rev-vdW-DF2 gives an adlayer of SiH3 on Si-terminated Mo5Si3(110) (1.01 nm² cell) a work function (1.0 per nm²) of 4.89 eV, a mean Bader charge per adsorbate (1.0 per nm²) of -0.20 e, a work function (2.0 per nm²) of 4.84 eV, a mean Bader charge per adsorbate (2.0 per nm²) of -0.19 e, a work function (3.0 per nm²) of 4.79 eV and a mean Bader charge per adsorbate (3.0 per nm²) of -0.19 e.

LC-ωPBE-D3(BJ)/SMD//B3LYP-D4 predicts that the oxidation of the Ge–Si bond in the SiGe cluster model GeH(OH)2-SiH3 by HO2⁻ in water (reactants plus 3 explicit H2O, etchant conc. 1 M, multistep oxidative route) (remark: this method missed its lab check; ωB97M-V's barriers for Ge and SiGe are far above those from measured etch rates) has a Gibbs energy barrier at 25 °C (largest rise from the reactants or any minimum reached first) of 65.6 kJ/mol and a log10 of the Eyring rate per bond in s⁻¹ (25 °C, 1 mol/L of etchant) of 1.3.

LAK on r2SCAN geometries predicts that an O atom (bonded to 2 In and 2 Ga; to 1 In and 2 Ga without the defect; 2.36 Å from the defect) at an O vacancy holding two H (charge +2; as one H on metal and a hydroxyl; the missing O was bonded to 3 In; nearest metals In at 2.0 Å, In at 2.2 Å, In at 2.2 Å, Ga at 3.0 Å and Zn at 3.1 Å) in amorphous In-Ga-Zn-O (In:Ga:Zn = 4:2:3) (remark: such values missed their lab check; a learned potential made the glass) has a quadrupole coupling C_Q of ¹⁷O of 2.50 MHz.

r2SCAN ΔSCF gives an O atom (neighbours Ga at 1.85 Å (which has 4 O), Ga at 1.86 Å (4 O), In at 2.16 Å (5 O)) in amorphous In-Ga-O with In:Ga = 1:5 (quenched structure 2, no defects) (remark: not checked against measurements; a learned potential made the glass) a core-level O 1s binding-energy shift (relative to its element's mean in the defect-free film) of 0.06 eV.

rev-vdW-DF2 gives a 5-layer stack of WS2 in AbA BcB CbC BcB CaC stacking (site order: bottom to top, uppercase = anion) (remark: not checked against measurements) a mean electrostatic potential at layer 2's atoms minus layer 1's (from the bottom) of -52.4 mV, a mean electrostatic potential at layer 3's atoms minus layer 2's (from the bottom) of -0.7 mV, a mean electrostatic potential at layer 4's atoms minus layer 3's (from the bottom) of 0.1 mV and a mean electrostatic potential at layer 5's atoms minus layer 4's (from the bottom) of -68.3 mV.

a mean-field microkinetic model on optB88-vdW//rev-vdW-DF2 (worse than guessing on published processes) predicts that thermal ALD of TiSi2 on Si-terminated C49-TiSi2(021) (axes a < c < b) from Ti(N(CH3)2)4, then SiH4 (doses: 10 Pa for 2 s then 100 Pa for 10 s, with 5 s purges) (remark: this model missed its lab check; the model has no sink for the precursor's carbon, so any that stays limits growth; no growth of TiSi2, with solid Si3N4 favoured; that may be false, as this functional puts deposition too far uphill) has a net Si growth per cycle (200 °C) of 0.00 atoms/nm², a net Ti growth per cycle (200 °C) of 0.00 atoms/nm², a net Si growth per cycle (300 °C) of 0.00 atoms/nm² and a net Ti growth per cycle (300 °C) of 0.00 atoms/nm².

transition-state theory on RPBE//r2SCAN+rVV10 gives the reaction BH2* → BH* + H* (decomposition of an adsorbed fragment; the group's H moves to a surface Ge atom that is three or more bonds from its site, and its B atom bonds to a surface Ge atom that is two bonds from its site) at the two atoms of one dimer (Ge-BH2 and Ge-H) on otherwise clean Ge(001)-2×1 under −1.5% in-plane strain (2.48 nm² surface cell) (remark: r2SCAN+rVV10 missed its lab check on barriers; a state with two lone dangling bonds may have a lower, spin-polarized form; the surface rearranged as it relaxed) a log10 of the rate constant of crossing the barrier in s⁻¹ (300 °C) of -2.0, a log10 of the rate constant of crossing the barrier in s⁻¹ (400 °C) of 0.2 and a log10 of the rate constant of crossing the barrier in s⁻¹ (500 °C) of 1.9.

optB88-vdW//r2SCAN+rVV10 predicts that the reaction MoO2Cl2 → MoO2Cl* + Cl* at a full inhibitor layer of 3-hexyne (bound by hexyne → C6H9* + ½ H2; 3.4 per nm²) on clean (110) surface of tungsten (1.48 nm² supercell) (remark: not checked against measurements; the top may be a constrained point on the way into the layer) has a transition-state energy (relative to the separated reactants) of -0.07 eV.

r2SCAN gives HfO2 (polar orthorhombic, No. 29) doped with Mg and Ta on 6.25% and 12.5% of the cation sites respectively (no applied stress, one SQS realization with cell contents Hf26Ta4Mg2O64) (remark: not checked against measurements) a mean optical permittivity of 4.75.

r2SCAN+rVV10//rev-vdW-DF2 predicts that the deposition reaction Mo(PF3)6 + Si2H6 → MoSi2 + 6 PF3 + 3 H2 (solid MoSi2, all other species gaseous) (remark: this method missed its lab check, putting depositions too far uphill) has an electronic reaction energy of 2.40 eV, a reaction free energy with each gas at 1 bar (200 °C) of -2.94 eV, a reaction free energy with each gas at 1 bar (300 °C) of -3.94 eV and a reaction free energy with each gas at 1 bar (400 °C) of -4.93 eV.

harmonic transition-state theory on r2SCAN+rVV10//rev-vdW-DF2 predicts that the reaction CH3C(CH)NCHCHNC(CH3)CH3* → CH3C(CH)NCHCHNC(CH2)CH3* + H* on Al/Ni-terminated NiAl(110) (remark: the same calculation in rev-vdW-DF2 missed its lab check on barriers) has a log10 of the forward rate constant in s⁻¹ (200 °C) of 5.0, a log10 of the forward rate constant in s⁻¹ (300 °C) of 6.3, a log10 of the forward rate constant in s⁻¹ (400 °C) of 7.2 and a log10 of the backward rate constant in s⁻¹ (300 °C, per site at unit coverages) of 6.3.

HSE06-D3(BJ)//r2SCAN+rVV10 with a ωB97M-V cluster correction gives the etch step (*N)2(*NH)SiF + HF(g) + NH3(g) → (*N)(*NH)SiF2 + *NH + NH3(g) (HF breaking the Si-N back bond (to *N), with NH3 as the proton's relay) on β-Si3N4(0001) with 6.0 OH and 6.0 NH per nm² (1.50 nm² cell) (remark: r2SCAN+rVV10 missed its lab check on barriers; the surface is metastable, as it has a lower form) an activation barrier (from the adsorbed state) of 1.09 eV, a transition-state energy (relative to the separated reactants) of -0.13 eV and a reverse barrier (from the adsorbed products) of 0.27 eV.

r2SCAN predicts that an N atom (bonded to 5 Ti at 2.08 to 2.14 Å; in the electrode's outer plane against the amorphous SiO2) in a stack of a-HfO2/a-SiO2 capacitor with TiN(001) top and bottom electrodes and an extra 1.7 O atoms per nm² (remark: one small model of the interface) has a Bader charge of N (ground state) of -1.70 e.

RPBE + transition-state theory with r2SCAN vibrations gives orthorhombic ZrSi (space group Cmcm) (exactly stoichiometric) (remark: the same calculation in r2SCAN missed its lab check on diffusion in compounds; a lower path may exist) a Arrhenius activation energy at 300 °C of the net-transport (not tracer) diffusivity of Zr (along b) of 6.36 eV, a log10 of the net-transport (not tracer) diffusivity of Zr in cm²/s at 100 °C (along b) of -84.7, a log10 of the net-transport (not tracer) diffusivity of Zr in cm²/s at 300 °C (along b) of -54.7 and a log10 of the net-transport (not tracer) diffusivity of Zr in cm²/s at 400 °C (along b) of -46.4.

r2SCAN gives Si3Ge (P-4m2) with Bi on 6.25% of the Ge sites (7.5×10²⁰ cm⁻³) (ordered alloy, periodic array of neutral dopants, at the undoped r2SCAN lattice, no spin-orbit coupling) (remark: not checked against measurements) a dopant scattering potential for electrons (rms matrix element times cell volume, between states 0.57 Å⁻¹ apart and 0.21 eV from the band edge) of 47 eV Å³.

r2SCAN on r2SCAN+rVV10 geometries gives the reaction Si-H + HF → Si-F + H2 of one molecule with one Si-H bond in hydrogenated amorphous silicon carbonitride (SiCN:H) with 39% H (modelled as Si36N22C28H54) (at one 1.5 Å bond picked as typical, with the attacked Si bonded to 1 H, 1 N and 2 C, and the leaving H to 1 Si) (remark: not checked against measurements; the glass is a bond-switching model) an energy of the molecule beside the bond before it reacts (relative to the free gas and the empty glass) of -0.23 eV.

DD-RSH-CAM gives C-site Mo in 4H-SiC (at the 2b Wyckoff position with 4 Si nearest neighbours, average distance 1.88 Å) a distance from the Mo atom to its nearest neighbour, Si (charge 0) of 2.19 Å, a displacement of the Mo atom from the lattice site (charge 0) of 1.10 Å, a distance from the Mo atom to its nearest neighbour, Si (charge -1) of 2.23 Å and a displacement of the Mo atom from the lattice site (charge -1) of 1.11 Å.

RPBE predicts that an ordered alloy with Ge on 1 of 16 Si sites in Si (space group Fd-3m) (neutral Si15Ge cell of symmetry F-43m, in tension along [111], other stresses relaxed) (remark: not checked against measurements; earlier instabilities weren't tested) has an ideal tensile strength (first peak of the true stress) of 17.8 GPa, an engineering tensile strain at the peak stress of 17.5 % and a change in the ideal tensile strength from the pure host's of -2.9 %.

r2SCAN gives off-center substitutional Cl at the Pd site in cubic PdAl (space group P2_13) (remark: not checked against measurements) a formation energy relative to that of Cl's most stable site (extreme Pd-rich limit, where a native defect costs no energy) of 1.85 eV, a formation energy relative to that of Cl's most stable site (extreme Al-rich limit, where a native defect costs no energy) of 0.00 eV and a formation energy relative to that of Cl's most stable site (chemical potentials midway between their two extremes) of 0.27 eV.

HISS gives Si4O5N2/Si(001) interface with a nearby oxygen vacancy (0.8 Å into the amorphous Si4O5N2 from interface 1, total charge +1, reaction: among the atoms of Si-H-Si, a step that breaks Si-H and forms N-H) (remark: one path at one site in one model; not checked against measurements) a reaction energy (final less initial state) of 1.57 eV.

r2SCAN ΔSCF on r2SCAN+rVV10 geometries predicts that a C atom (bonded to O, and to Ir of the surface) of intact adsorbed Mo(CO)6 on Ir(111) slab with a p(2×2) array of O adatoms in threefold fcc positions (¼ monolayer) (adsorbate coverage of 0.98 per nm²) (remark: its lab check passed, but had no case like this; partly dissociated, with a bond stretched by over 18%; at best metastable, as a reacted form is lower; a bond of the surface opens) has a core-level C 1s binding energy (from the Fermi level, calibrated to one measured line) of 286.15 eV.

ωB97M-V//ωB97X-D3(BJ) predicts that the gas-phase dissociative ionization e⁻ + ZrF4(thf) → ZrF4 + THF⁺ + 2 e⁻ (thf: tetrahydrofuran) (remark: not checked against measurements) has a thermochemical threshold energy at 0 K of 10.23 eV.

ωB97M-V/SMD//B3LYP-D4 with no outer waters predicts that the aqueous conversion of [Cu(C2O4)(OH)]²⁻ (linear, singlet, ligand bound by 1 carboxyl O) to [Cu(C2O4)(OH)]²⁻ (T-shaped, singlet, ligand bound by 2 carboxyl O) (ligand, in any protonation state: oxalate) (remark: not checked against measurements) has a standard Gibbs energy change at 25 °C of 1.4 kJ/mol.

ωB97M-V//ωB97X-D3(BJ) predicts that the gas-phase dissociation TeCl(NHMe)⁺ → Te(NHMe)⁺ + Cl (remark: not checked against measurements; a ground state's spin is unsure; spin-contaminated) has a dissociation energy at 0 K of 2.41 eV.

r2SCAN with semicore states predicts that an O atom (bonded to 1 In and 2 Ga at 1.85 to 2.08 Å) (the higher in coupling of 2 such) in amorphous In-Ga-Zn oxide (In:Ga:Zn = 1:4:1) (defect-free, quenched sample 2) (remark: such values missed their lab check; a learned potential made the glass) has a quadrupole coupling C_Q of ¹⁷O of 6.70 MHz.

HSE06-D3(BJ) on r2SCAN+rVV10 geometries gives monolayer SnSe2 on monolayer HfSe2 in antiparallel AbC AcB stacking (sites labeled bottom to top, uppercase for anions and lowercase for cations, strained to the same lattice parameter) (remark: not checked against measurements) an electrostatic potential step (vacuum above minus below) of 15.2 mV.

harmonic transition-state theory on optB88-vdW//rev-vdW-DF2 gives RuSi(110) (CsCl type, Ru/Si-terminated): cyclo[CH2CH2CH2CH2CHCH]* → cyclo[CH2CH2CH2CHCHCH]* + H* (remark: the same calculation in rev-vdW-DF2 missed its lab check on barriers) a log10 of the forward rate constant in s⁻¹ (200 °C) of 3.8, a log10 of the forward rate constant in s⁻¹ (300 °C) of 5.4, a log10 of the forward rate constant in s⁻¹ (400 °C) of 6.4, a log10 of the backward rate constant in s⁻¹ (300 °C, per site at unit coverages) of 7.7 and a log10 of the reaction probability per collision from the gas (300 °C) of -4.2.

HSE06 on r2SCAN geometries predicts that an O atom (bonded to 1 Ga and 3 Zn; 3.84 Å from the defect) at an O vacancy holding one H (charge -1; as H on metal; the missing O was bonded to 1 Ga and 3 Zn; nearest metals Zn at 1.4 Å, Zn at 1.4 Å, Zn at 1.6 Å, Zn at 3.4 Å and Zn at 3.4 Å) in amorphous In-Ga-Zn oxide (In:Ga:Zn = 1:3:6) (remark: such values missed their lab check; a learned potential made the glass; metals trap two of the electrons, and in HSE06 such forms are almost never as stable as charge +1) has a quadrupole coupling C_Q of ¹⁷O of -3.10 MHz.

r2SCAN-D4//ωB97X-D3(BJ) gives the gas-phase dissociative ionization e⁻ + MnMe(CO)4 → Mn(CO)4⁺ + CH3 + 2 e⁻ (remark: not checked against measurements; a ground state's spin is unsure) a thermochemical threshold energy at 0 K of 9.97 eV.

LAK on r2SCAN geometries gives an O atom (bonded to 2 In and 2 Zn; 3.56 Å from the defect) at an O vacancy holding one H (charge +1; as H on metal; the missing O was bonded to 2 In and 2 Zn; nearest metals Zn at 2.0 Å, In at 2.3 Å, Zn at 2.4 Å, In at 2.5 Å and Zn at 2.9 Å) in amorphous In-Ga-Zn-O (In:Ga:Zn = 5:1:6) (remark: such values missed their lab check; a learned potential made the glass) a quadrupole coupling C_Q of ¹⁷O of 3.45 MHz.

rev-vdW-DF2 predicts that SiI2CH2CHCH2* decomposition to CH2CHCH2* + SiI2* on an Si-terminated PtSi(011) slab with axes labelled so that b < a < c (remark: a lower path, on which other bonds change too, may exist) has a C-Si distance in the transition state (breaking bond) of 2.79 Å, a magnitude of the transition state's imaginary frequency (rigid slab) of 162 cm-1, a net Bader charge on the adsorbate in the transition state of -0.64 e and a zero-point correction to the forward barrier of -0.03 eV.

r2SCAN+rVV10 gives perovskite SrTiO3 with 1 Ba for Sr in 4 formula units ((111) film clamped to the lattice of SrRuO3, space group Pm) (remark: not checked against measurements; for one orientation of the dopants) a largest displacement of O from its ideal site of 0.04 Å.